Calculated properties

When an unsupported 2-cation-layer HfO₂ (111) slab cleaved from the monoclinic P21/c phase (49 Å² surface cell, 4 H₂O added to each of the top and bottom faces) is calculated with one-shot HSE06 on r2SCAN+rVV10 orbitals and geometries (remark: the same calculation in r2SCAN+rVV10 missed its lab check), the specific surface energy (mean of both faces, relative to the crystal and free H2O at 0 K) is -0.07 J/m2 and the [E(slab + n H₂O) − E(bare slab) − n E(H₂O)]/n is -1.055 eV.
When a vacuum-separated ZrO₂ (001) slab containing 6 cation planes and constructed from the tetragonal structure (space group P42/nmc) (orientation given for a 3.6 × 3.6 × 5.2 Å bulk cell, 2×1 slab cell, adsorbate-free) is calculated with r2SCAN+rVV10 (remark: not checked against measurements), the specific surface energy (mean of both faces) is 1.65 J/m2, the energy with respect to the bulk monoclinic (P21/c) phase is 503.9 meV per cation, the bulk energy of the parent phase with respect to monoclinic P21/c bulk is 60.9 meV per cation and the absolute vacuum-level difference between the two surfaces is 0.00 eV.
When an unsupported (001) nanosheet comprising 8 cationic layers of orthorhombic Pca21-Hf₀.₅Zr₀.₅O₂ (P along c, Hf and Zr ordered on alternate planes, F⁻ adsorption on the positive side and F-for-O substitution on the negative side, 1 of each per 26 Å²) is calculated with HSE06 on r2SCAN+rVV10 geometries (remark: not checked against measurements), the specific surface energy (mean of both faces, relative to the crystal and free HF and H2O at 0 K) is 1.00 J/m2, the relative energy ΔE with the bulk m-phase (P21/c) and isolated HF and H₂O at 0 K as reference states is 274.1 meV per cation, the bulk energy of the parent phase with respect to monoclinic P21/c bulk is 67.1 meV per cation and the vacuum level step across the film (positive-polarization side minus negative-polarization side) is -0.68 eV.